Simulation summary

Task: estimate the r2SCAN+rVV10 result for GdSbO2Br2 [P4mm].
Answer: electrons per atom (filled shells, Gd 5d) 1.3, band centre from the valence band top (filled shells, Gd 5d) -3.74 eV, electrons per atom (filled shells, Gd 4f) 7.1, band centre from the valence band top (filled shells, Gd 4f) -4.06 eV, electrons per atom (filled shells, Sb 5s) 1.8 and band centre from the valence band top (filled shells, Sb 5s) -6.64 eV

Q: What does DFT (r2SCAN) give for CeTcMnSi2 [I-4m2]?
A: The electrons per atom (filled shells, Ce 5d) is 2.5, the band centre from the Fermi level (filled shells, Ce 5d) is -2.51 eV, the electrons per atom (filled shells, Ce 4f) is 1.0, the band centre from the Fermi level (filled shells, Ce 4f) is -0.53 eV, the electrons per atom (filled shells, Tc 4d) is 6.3 and the band centre from the Fermi level (filled shells, Tc 4d) is -2.10 eV.

Q: What does DFT (r2SCAN) give for inverse spinel dizinc stannate [Imma]?
A: The electrons per atom (filled shells, O 2p) is 5.2 and the band centre from the valence band top (filled shells, O 2p) is -3.09 eV.

Q: What does r2SCAN+rVV10 give for Na2TcBr6 [P21/c]?
A: The electrons per atom (filled shells, Tc 4d) is 5.3, the band centre from the valence band top (filled shells, Tc 4d) is -2.66 eV, the electrons per atom (filled shells, Br 4p) is 5.4 and the band centre from the valence band top (filled shells, Br 4p) is -1.72 eV.

Task: estimate the DFT (r2SCAN) result for Fe2Ni9Sn [P4/mmm].
Answer: electrons per atom (filled shells, Sn 5p) 3.1 and band centre from the Fermi level (filled shells, Sn 5p) -4.74 eV

Q: What does DFT (r2SCAN) give for YSc2P3 [Immm]?
A: The electrons per atom (filled shells, Y 4d) is 2.1, the electrons per atom (filled shells, Sc 3d) is 1.7, the electrons per atom (filled shells, P 3p) is 4.1 and the band centre from the Fermi level (filled shells, P 3p) is -2.42 eV.

Q: What does r2SCAN+rVV10 give for C22H32F12N8P2Pd [P-1]?
A: The electrons per atom (filled shells, N 2p) is 3.2, the band centre from the valence band top (filled shells, N 2p) is -5.99 eV, the electrons per atom (filled shells, H 1s) is 0.7, the band centre from the valence band top (filled shells, H 1s) is -5.66 eV, the electrons per atom (filled shells, Pd 4d) is 8.9 and the band centre from the valence band top (filled shells, Pd 4d) is -1.91 eV.

Task: estimate the r2SCAN+rVV10 result for C12H7N2O7Pr [Cc].
Answer: electrons per atom (filled shells, Pr 5d) 1.2, band centre from the valence band top (filled shells, Pr 5d) -4.04 eV, electrons per atom (filled shells, C 2p) 2.4, band centre from the valence band top (filled shells, C 2p) -5.44 eV, electrons per atom (filled shells, O 2p) 4.7 and band centre from the valence band top (filled shells, O 2p) -3.88 eV

Task: estimate the r2SCAN+rVV10 result for NaAuH3 [P-1].
Answer: electrons per atom (filled shells, Au 5d) 9.7, band centre from the valence band top (filled shells, Au 5d) -2.70 eV, electrons per atom (filled shells, H 1s) 1.2 and band centre from the valence band top (filled shells, H 1s) -4.13 eV

Q: What does r2SCAN+rVV10 give for C22H36CoN6O12 [P-1]?
A: The electrons per atom (filled shells, N 2p) is 3.3, the band centre from the valence band top (filled shells, N 2p) is -5.74 eV, the electrons per atom (filled shells, H 1s) is 0.6, the band centre from the valence band top (filled shells, H 1s) is -6.25 eV, the electrons per atom (filled shells, Co 3d) is 7.2 and the band centre from the valence band top (filled shells, Co 3d) is -1.76 eV.

Task: estimate the DFT (r2SCAN) result for La6FeAg2 [P2_1/c].
Answer: electrons per atom (filled shells, La 5d) 2.3, band centre from the Fermi level (filled shells, La 5d) -1.30 eV, electrons per atom (filled shells, La 4f) 0.1, band centre from the Fermi level (filled shells, La 4f) -1.15 eV, electrons per atom (filled shells, Fe 3d) 7.0 and band centre from the Fermi level (filled shells, Fe 3d) -1.67 eV

Task: estimate the DFT (r2SCAN) result for Ti5Al [Cmmm].
Answer: electrons per atom (filled shells, Ti 3d) 2.9, band centre from the Fermi level (filled shells, Ti 3d) -1.30 eV, electrons per atom (filled shells, Al 3p) 2.7 and band centre from the Fermi level (filled shells, Al 3p) -2.45 eV